[r2SCAN] LaScPd2 (P4/mmm, No. 123) (remark: doubtful): c lattice constant = 7.290 Å
[PBEsol] AgGaGeSe4 (I-4): electron band mass = 0.13 m0
[LDA] Pt2Ag (P-3m1): DOS near EF (about ±0.2 eV) = 1.015 states/eV per atom, mean Fermi velocity ⟨vF⟩ = 4.548 10⁵ m/s
[r2SCAN] In4N2PAs (I-4) (remark: without LO-TO splitting): highest phonon wavenumber at q = 0 (without LO–TO splitting) = 510 cm⁻¹
[r2SCAN] In3Ga2AlP6 (P-4m2, No. 115): lowest zone-centre optic mode frequency (negative when imaginary) = 55.58 cm⁻¹, average κL at 300 K = 38.67 W/(m K), lattice thermal conductivity perpendicular to the c axis at 300 K = 44.08 W/(m K), lattice thermal conductivity parallel to c (300 K) = 27.84 W/(m K), Tr(κL)/3 at 300 K with zero isotopic mass variance = 39.29 W/(m K)
[r2SCAN] CsIn4Br5 (I4/m, No. 87): formation energy per atom = -1.1 eV/atom
[vdW-DF] InGaSSe2 (Cc), -1.5% biaxial strain in the (010) plane: volume = 29 Å³/atom
[PBEsol] Cu2Si (P4/nmm, No. 129): formation energy per atom = 0.0 eV/atom
[HSE06] RuSi (ruthenium monosilicide) (R-3m, No. 166): DOS near EF (about ±0.4 eV) = 0.109 states/eV per atom
[PBEsol] Al2Se3 (dialuminum triselenide) (Cc, No. 9), biaxially strained by +2% in the (001) plane: total energy per atom referenced to zero strain = 3.566 meV/atom, average of the two in-plane principal stresses (tension taken as positive) = 1.069 GPa
[HSE06] B2PN (R3m, No. 160): calculated band gap = 1.2 eV
[PBEsol+D3(BJ)] Ga2SnI6 (R3): harmonic average of the effective mass of holes over crystal directions = 1.540 m0, VRH shear modulus G = 9.94 GPa, E_Hill = 26.03 GPa, elastic stiffness coefficient c11 = 41.82 GPa, elastic stiffness coefficient c12 = 13.80 GPa, elastic stiffness coefficient c13 = 15.33 GPa